At the r²SCAN level, Co6Ge6Li (P6/mmm) shows a calculated band gap of 0.00 eV.
According to HSE, a V_Mo[0] center (3-fold site) in C2MoTa (P-6) (36 atoms per supercell, pure elements as reference) (remark: doubtful: it includes the strain energy of another functional's geometry) has a defect formation enthalpy ΔH_f of 4.09 eV.
At the r²SCAN level, a V_Li[0] center in HfK2Li2Se4 (C2/m) (27-atom simulation cell) (remark: doubtful: the result may have an error that comes from the set-up or the analysis) shows an average outward breathing displacement of the defect's nearest neighbours of -0.025 Å.
According to PET-OMat-S (machine-learned potential), AlIrMo (Imma) has a polycrystalline shear modulus in the Voigt-Reuss-Hill approximation of 94.36 GPa, a Young's modulus (Voigt–Reuss–Hill average) of 247.3 GPa, a Voigt-Reuss-Hill Poisson ratio ν_VRH of 0.311, an aggregate compressional wave velocity V_P of 5.412 km/s, a transverse wave speed c_T in a polycrystalline solid of 2.837 km/s and a Debye temperature (elastic) of 384.1 K.
According to HSE, a Pb_Na center (site 1 of 2) in Cl6KNa2Sb (R3) (sublattice concentration 1/8) has a calculated max. energy gap near E_F of 3.663 eV, a calculated occupied-unoccupied gap of 0.498 eV, a net spin magnetisation per cell of 1 μB and a highest spin magnetic moment among all atomic sites of 0.172 μB.
At the r²SCAN level, a Pt_Pd center (next to 4 Pd and 8 V) in Pd3V2 (I4/mmm) (sublattice concentration 1/15) shows a ΔE_sub of -0.91 eV.
According to HSE, the (110) surface of Hf3TaRh2 (P4/mmm) (6.9 Å film) has a work function Φ of 4.16 eV.
At the r²SCAN level, an As_Po center (site 2 of 2) in Cs3PoSe (P-6) (sublattice concentration 1/6) shows a net spin magnetisation per cell of 1 μB.
At the GGA-PBEsol level, CoCuFeGe2 (Pmma) shows a D(E) averaged from about 0.4 eV below to about 0.4 eV above E_F of 0.662 states/eV per atom, a polycrystalline shear modulus in the Voigt-Reuss-Hill approximation of 97.64 GPa, a Young's modulus (Voigt–Reuss–Hill average) of 250.2 GPa, a Voigt-Reuss-Hill Poisson ratio ν_VRH of 0.281, an aggregate compressional wave velocity V_P of 6.091 km/s and a transverse wave speed c_T in a polycrystalline solid of 3.360 km/s.
At the GGA-PBEsol level, MgSbSe2I (C2/m) shows a calculated minimum direct band gap of 1.386 eV.
At the GGA-PBEsol level, an Au_Cd center in ordered Cd0.25Zn0.75S0.5Se0.5 (Cm) (sublattice concentration 1/4) shows a ΔE_sub of 2.14 eV.
According to DFT-LDA, B substituting for C in PbCO2Cl (C2/m) (1 in 8) has a calculated occupied-unoccupied gap of 0.543 eV.
According to PET-MAD-S 1.6 (machine-learned potential), In4Ga4SeSTe6 (Pm) has an average volume per atom of 26.3 A^3/atom.
At the MACE-MPA-0 (machine-learned potential) level, NbSe6Sn2Te2Zr (Pm) (remark: doubtful: it includes the strain energy of another functional's geometry) shows a mixing energy relative to ZrNbSn2Te8 and ZrNbSn2Se8 in the Pm structure of 3.587 meV per atom.
According to PBEsol+D3, SnSeTe (C2) has a calculated band gap of 0.31 eV.
At the GGA-PBEsol level, Cu2Pt(11-20) surface (P-3m1) (5.3 Å thick film) shows a surface energy σ of 2.08 J/m2.